{"compound": "amorphous HfO2 with 6.7 OH per nm²", "system": "reaction O-H* + Hf(OiPr)4 → O-Hf(OiPr)3* + iPrOH (Hf(OiPr)4 = tetraisopropoxohafnium) at a full inhibitor layer of aniline (bound by aniline + OH* → C6H6N* + H2O; 4.2 per nm²), less one molecule per cell,, 1.19 nm² cell, gas at 10 Pa", "method": "transition-state theory on r2SCAN+rVV10", "remark": "not checked against measurements; a surface atom is drawn up, over an unknown barrier; crowded by its periodic images; from a constrained structure, not a true saddle; one patch of a glass that a learned potential made; the true top may be higher; with estimated vibrations", "log₁₀ of the net reaction rate per surface site (s⁻¹) at 150 °C, side reactions ignored": -6.3, "log₁₀ of the net reaction rate per surface site (s⁻¹) at 250 °C, side reactions ignored": -6.4, "log₁₀ of the net reaction rate per surface site (s⁻¹) at 350 °C, side reactions ignored": -6.4}